First-principles data

Calculations on solid Mo(C15H22)(CO)3 (C15H22 has SMILES Cc1ccc2c(c1)C(C)(C)CCCC2C) (molecular crystal, space group P212121, 4 formula units per primitive cell, hypothetical packing copied from the Cr analogue) with r2SCAN+rVV10//rev-vdW-DF2 (remark: the same calculation in rev-vdW-DF2 missed its lab check on differences between like compounds) yield a static sublimation energy (no vibrations) of 136.8 kJ/mol and a sublimation enthalpy at 298 K (estimated as the static energy minus 2RT) of 131.8 kJ/mol.